DFT (r2SCAN) run on MnCoZn (No. 156) finished: ratio of absorption cross-section to particle volume for a small sphere suspended in water at wavelengths of 400 to 700 nm = 18 μm²/μm³, ratio of absorption cross-section to particle volume for a small sphere suspended in water at wavelengths of 700 to 1350 nm = 6.8 μm²/μm³